Computed values

Q: What does PBEsol on HSE06 geometries give for Be on a lattice site adjacent to As on a lattice site in C (Fd-3m) (charge 0, spin 1/2, about C3v symmetry, nucleus: C with 4 C at 1.53 to 1.54 Å, 6.2 Å from the atom with the most spin, mean of 3 alike)?
A: The ¹³C isotropic hyperfine parameter a_iso is 4.80 MHz, the dipolar part of the ¹³C hyperfine interaction, (A∥ − A_iso)/2 is 0.98 MHz and the integrated spin magnetization in the atom's Voronoi volume is 0.007 electrons.

Task: estimate the r2SCAN result for cleavage through a sheet of interstitial Ni in the (10-10) plane of AlN (P63mc) (wurtzite structure, 1.62 Ni per nm² or 1 per 4 primitive cells of the plane, neutral cell, cut between atomic planes 1.79 Å apart, with Al and N outermost on both sides).
Answer: rigid decohesion energy at an opening of 0.25 Å 0.497 J/m^2, rigid decohesion energy at an opening of 0.45 Å 1.224 J/m^2, rigid decohesion energy at an opening of 0.65 Å 1.986 J/m^2, rigid decohesion energy at an opening of 0.9 Å 2.845 J/m^2, rigid decohesion energy at an opening of 1.4 Å 4.088 J/m^2 and rigid decohesion energy at an opening of 2.2 Å 5.023 J/m^2

Task: estimate the RPBE on r²SCAN geometries result for vacancy-assisted Fe migration in Al3 Ni2 (P-3m1) (substitutional on the Ni site, paired with V_Ni).
Answer: magnetic moment of the iron atom in the minimum-energy configuration 0.58 μ_B

Q: What does ωB97M-V//r²SCAN+rVV10 give for the reaction O-H* + In(acac)3 → O-In(acac)2* + Hacac (first ligand exchange) on hydroxylated wurtzite ZnO(0001), with 5.6 bridging OH per nm² (1.08 nm² cell) (remark: not checked against measurements; the polar slab has an unscreened field)?
A: The net reaction energy including product desorption, from separated reactants to separated products is -0.61 eV, the reaction energy from separated reactants to separated products, best site found is -0.83 eV, the ΔE_rxn from the separated reactants to the adsorbed products, prior to desorption is -1.86 eV and the desorption energy of the gaseous product is 1.24 eV.

Task: estimate the ωB97X-D3(BJ) result for the reactant complex of the gas-phase protolysis Rh(hfac)(CO)2 + HN(CH3)2 → Rh(N(CH3)2)(CO)2 + Hhfac (singlet; Hhfac: hexafluoroacetylacetone (enol), hfac: hexafluoroacetylacetonate).
Answer: distance between the H and O atoms that become bonded in the reaction 2.17 Å and Mayer bond order of the new H–O bond made by the reaction 0.03

Q: What does HSE06//r²SCAN+rVV10 give for hexagonal La2O3(0001) with 7.5 HBr nm⁻² adsorbed on the initially clean surface (periodic surface cell, 1.20 nm² in area) (remark: a rebuilt layer, which a real surface needn't reach)?
A: The vacuum-level shift ΔE_vac from the unmodified surface, with the slab-interior potential as reference is 1.14 eV.

Task: estimate the r²SCAN+rVV10 result for the reaction HCl(g) → HCl(surface, split or whole) on hydroxylated monoclinic ZrO2(001), with 7.5 bridging OH per nm², after adsorbing 3.7 HCl per nm² (1.07 nm² cell) (remark: not checked against measurements).
Answer: mean energy of reaction for building up this coverage from zero -1.51 eV and mean differential reaction energy over the coverage step from 1.9 per nm² to this coverage -1.38 eV

Task: estimate the r²SCAN+rVV10 result for the etch step *GaF + *NH + HF(g) + HF(g) → *GaF-F + *NH-H + HF(g) (HF splitting its H-F bond over GaF and NH, with a second HF as the proton's relay) on GaN(10-10) with each surface Ga terminated by one F and each surface N by one H (simulation box with 0.99 nm² in-plane area).
Answer: zero-point vibrational energy (ZPVE) correction to the coadsorption energy of the two unreacted molecules 0.16 eV and ZPE contribution to the overall reaction energy (reactants and products both separated) 0.11 eV

Task: estimate the harmonic transition-state theory on RPBE//rev-vdW-DF2 result for H elimination from adsorbed SiH3Cl to adsorbed SiH2Cl on Si-terminated IrSi(011) (lattice axes b < a < c) carrying 19.1 Ir/nm² (slab area 1.57 × 10⁻¹⁴ cm² per cell) (remark: the saddle is mainly another motion than the bond's breaking).
Answer: log10 of the reactive sticking coefficient at 300 °C -5.5

Task: estimate the r2SCAN result for interstitial Pd in α-Ga2O3 (R-3c).
Answer: net atomic charge of Pd from Bader analysis, defect charge state +4 1.45 e, net atomic charge of Pd from Bader analysis, defect charge state +3 1.12 e, net atomic charge of Pd from Bader analysis, defect charge state +2 0.87 e, net atomic charge of Pd from Bader analysis, defect charge state +1 0.48 e and net atomic charge of Pd from Bader analysis, defect charge state 0 0.03 e

Q: What does r2SCAN give for a Ga atom (bonded to 4 O; 3.93 Å from the defect) at an O vacancy holding two H (charge +2; as one H on metal and a hydroxyl; the missing O was bonded to 1 In and 2 Ga; nearest metals Ga at 1.8 Å, Ga at 2.0 Å, In at 2.6 Å, In at 3.3 Å and In at 3.3 Å) in amorphous In-Ga oxide (In:Ga = 2:1) (remark: such values missed their lab check; a learned potential made the glass; includes a lasting rearrangement of the glass)?
A: The gallium-71 quadrupolar coupling C_Q is 27.6 MHz and the electric field gradient asymmetry parameter is 0.60.

Q: What does PBEsol + Kubo-Greenwood give for Ir randomly substituted for Rh in Rh (Fm-3m) (25.0 defects per 100 lattice sites, static lattice, directionally averaged) (remark: the extrapolation to zero broadening is over 20% unsure; spin-orbit coupling, which is left out, would probably raise it)?
A: The residual resistivity ρ0 is 3.2 μΩ cm and the ρ_res/c (c = defect concentration) is 0.13 μΩ cm per % of sites.

Q: What does optB88-vdW//rev-vdW-DF2 give for the SiH4* + Cl* → SiH3* + HCl* step on the (111) surface of NiSi, Ni/Si-terminated and precovered with 6.9 Cl per nm² (slab area 1.16 × 10⁻¹⁴ cm² per cell) (remark: the same calculation in rev-vdW-DF2 missed its lab check on clean surfaces' barriers; the surface itself rearranges; DFT didn't follow the whole path; it binds differently on the clean surface)?
A: The transition-state energy relative to that on the clean surface, both referenced to the gas phase is 1.09 eV.

Q: What does r²SCAN+rVV10 give for the ligand transfer F* + B(CH3)3 → CH3* + BF(CH3)2, which hands CH3 to a top La atom (originally bonded to 9 F) on LaF3(0001) facet (periodic surface cell, 1.33 nm² in area) (remark: the saddle covers only a later part of the step)?
A: The carbon-lanthanum distance in the transition-state geometry, for the bond that forms is 3.01 Å, the boron-fluorine distance in the transition-state geometry, for the bond that forms is 1.39 Å, the boron-carbon distance in the transition-state geometry, for the bond that breaks is 2.57 Å, the fluorine-lanthanum distance in the transition-state geometry, for the bond that breaks is 5.64 Å and the lower-bound estimate of the imaginary harmonic frequency at the transition state is 239 cm^-1.

Q: What does ωB97M-V//r²SCAN+rVV10 give for the reaction Zr* + 4 F* + 2 HCl(g) → Zr vacancy + ZrF2Cl2(g) + 2 HF(g) at a top Zr atom (originally bonded to 6 F; already out on the surface, 6.4 Å from its lattice site) on fluorinated (-111)-oriented slab of monoclinic ZrO2 with 18.0 × 10¹⁴ fluorine atoms per cm² (rebuilt surface geometry, in-plane cell area 1.33 nm²) (remark: r2SCAN+rVV10 missed its lab check on which materials etch; the surface has many rebuilt forms, and lower ones may exist; the surface is metastable, as it has a lower form)?
A: The total reaction energy per atom removed is 2.97 eV.

Q: What does HSE06 give for an interstitial Li atom adjacent to a S-on-O substitution in α-quartz SiO2 (overall spin moment 0 μB when the defect charge is +1, 1 μB when it is 0) (remark: a lower electronic state was found; one charge is never the lowest (negative U); the pair isn't bound at some charges; one vibration describes it poorly; from an extrapolated curve; such values missed their lab check)?
A: The Huang–Rhys factor in charge state 0, starting from the geometry of charge state +1 is 81.

Task: estimate the PBEsol ΔSCF on HSE06 geometries result for an N atom (bonded to 1 Si at 1.77 Å and 3 Ga at 1.93 to 2.00 Å; bonded to the added Si; 1.6 Å into the GaN from the interface at the Ga face (0001) of GaN) at a Ga dangling bond (backed by three N) with Si in place of the Ga (charge +1; spin moment 1 μB; 0.9 Å into the GaN from the interface at the Ga face (0001) of GaN) in a stack of SiO2 on the polar faces of GaN (remark: atoms' shifts narrowly missed their lab check; one small model of the interface; the mean of any spin-split line).
Answer: defect-induced shift in the N 1s binding energy of the same atom 1.06 eV

Task: estimate the r2SCAN result for interstitially incorporated P in amorphous Ta36Si14N50 (largest interstitial voids as initial sites, relaxed, arithmetic mean over sites) (remark: not checked against measurements; a learned potential made the glass; the glass settled further at some sites; an estimate, as the glass settled further at some sites).
Answer: E_sol (ref. bulk P) 0.46 eV

Task: estimate the DD-PBE0 on HSE06 geometries result for a Fe-on-Hf substitution in zircon-type HfSiO4 (charge 0, spin 3, about C1 symmetry, nucleus: O with 1 Si at 1.63 Å, 1 Fe at 1.99 Å and 1 Hf at 2.23 Å, 1.99 Å from the atom with the most spin, mean of 2 alike) (remark: the ground state is unsure).
Answer: ¹⁷O isotropic hyperfine coupling constant -12.4 MHz, axial component of the ¹⁷O hyperfine tensor, (A∥ − A_iso)/2 -1.83 MHz and integrated spin magnetization in the atom's Voronoi volume 0.088 electrons

Task: estimate the r²SCAN+rVV10 result for the reaction GeH3* → GeH2* + H* (decomposition of an adsorbed fragment; the group's H moves to a surface Ge atom that is three or more bonds from its site) at the two atoms of one dimer (Ge-GeH3 and Ge-H) on otherwise clean Ge(001)-2×1 with in-plane strain ε∥ = −1.5% (slab model with a 2.48 nm² lateral cell) (remark: not checked against measurements).
Answer: ΔrE 0.53 eV and best-site reaction energy to the product, among the sites sampled -0.46 eV

Task: estimate the PBEsol ΔSCF on r²SCAN+rVV10 geometries result for a surface Si atom (bonded to H and 2 Si, and to C of the adsorbate; 1.4 Å below the adsorbate-free surface's top heavy atom) beside reacted NiCp2 (inserted into a surface Si-Si bond) on (2×1)-reconstructed Si(100) surface with one Si–OH and one Si–H per dimer, all Si–OH on the same side of the row (surface concentration Γ = 0.85 nm⁻²) (remark: its lab check passed, but had no case like this; the surface is metastable, as it has a lower form; other products may be lower).
Answer: EB(Si 2p3/2) (adsorbate-free surface E_vac = 0, calibrated to one experimental line) 103.97 eV and Si 2p3/2 BE shift from the substrate signal 0.26 eV

Q: What does ωB97M-V/C-PCM//B3LYP-D4 give for the aqueous cleavage of the Si-F bond of Si(OH)2F-F by water (helped by HF) (3 further explicit waters, etchant at 1 mol/L, associative path) (remark: this method missed its lab check)?
A: The Gibbs energy ΔG of the post-reactive complex relative to the reactants at infinite separation (25 °C) is 37.1 kJ/mol.

Q: What does PBEsol on r²SCAN geometries give for an extra Mg atom in amorphous Si4O5N2 (Fermi level at mid-gap) (remark: not checked against measurements; a learned potential made the glass; no lower charge was tried)?
A: The preferred charge state is 0.00 e.

Q: What does RPBE on r²SCAN geometries give for Nb on Ru's site in amorphous Ru37Ta37N26 (mean over sites) (remark: not checked against measurements; a learned potential made the glass; only 1 site gave a value; sites were chosen for an easy hop of the host's atom)?
A: The energy gained on bringing a Ru vacancy from far away to a neighbouring site is 0.00 eV.